When Co3Ni [Pm-3m] is calculated with revTPSS, the DOS within ~0.2 eV of EF is 1.007 states/eV per atom, the average electron speed at the Fermi level is 3.109 10⁵ m/s, the electron spin polarization in an energy window around EF is -71.11 % and the maximum atom-resolved spin moment is 1.687 μB.
We ran HSE on Hf2CuGa [Fm-3m] and found that its DOS within ~0.2 eV of EF is 0.242 states/eV per atom.
When L21 HfPd2Sn (in the TiPd2Sn lattice) is calculated with WC, the DOS within ~0.2 eV of EF is 0.379 states/eV per atom and the average electron speed at the Fermi level is 5.555 10⁵ m/s.
When Er2 Ga1 La1 [P4/mmm] is calculated with r2SCAN+SOC (remark: doubtful), the DOS within ~0.2 eV of EF is 1.899 states/eV per atom.
We ran HSE on CaGeN [P4/nmm] and found that its DOS within ~0.2 eV of EF is 0.148 states/eV per atom.
When Ti2 V1 Zn1 [P4/mmm] is calculated with HSE, the DOS within ~0.2 eV of EF is 0.911 states/eV per atom and the average electron speed at the Fermi level is 3.187 10⁵ m/s.
When HfTi3P4 [Pm-3m] is calculated with GGA-PBEsol, the DOS within ~0.2 eV of EF is 0.589 states/eV per atom.
When ordered Zr0.5Ti0.5SeTe [P3m1] (-0.5% uniaxial strain parallel to [11-20]) is calculated with OFR2, the DOS within ~0.2 eV of EF is 0.309 states/eV per atom.
We ran LDA on Ni1 P1 Sn1 [F-43m] and found that its DOS within ~0.2 eV of EF is 0.630 states/eV per atom and its average electron speed at the Fermi level is 5.291 10⁵ m/s.
We ran optB88-vdW on Se6 Sn1 Ta1 Ti1 [P3m1] and found that its DOS within ~0.2 eV of EF is 0.344 states/eV per atom.
We ran MS2 on Cu6 Ni1 Rh1 [P4/mmm] and found that its DOS within ~0.2 eV of EF is 0.739 states/eV per atom.
When Ta4 Ti1 [R-3m] is calculated with TASK, the DOS within ~0.2 eV of EF is 1.311 states/eV per atom.
When C1 N3 V2 Zr2 [Pm] is calculated with r²SCAN, the DOS within ~0.2 eV of EF is 0.353 states/eV per atom.
When Sb1 Se1 Zr1 [Immm] is calculated with GGA-PBEsol, the DOS within ~0.2 eV of EF is 0.179 states/eV per atom, the polycrystalline shear modulus in the Voigt-Reuss-Hill approximation is 52.97 GPa, the Young's modulus (Voigt–Reuss–Hill average) is 132.4 GPa, the polycrystalline Poisson's ratio ν (Hill average) is 0.250, the aggregate compressional wave velocity VP is 4.714 km s⁻¹ and the aggregate shear-wave velocity VS is 2.722 km s⁻¹.
We ran HSE on Ba2 S2 Te2 Ti1 [I4/mmm] and found that its DOS within ~0.2 eV of EF is 0.027 states/eV per atom.
We ran GGA-PBEsol on antiperovskite La3AlC and found that its DOS within ~0.2 eV of EF is 0.788 states/eV per atom, its polycrystalline shear modulus in the Voigt-Reuss-Hill approximation is 34.96 GPa, its Young's modulus (Voigt–Reuss–Hill average) is 87.73 GPa, its elastic constant C11 is 108.8 GPa, its elastic constant C12 is 34.98 GPa and its elastic constant C44 is 33.73 GPa.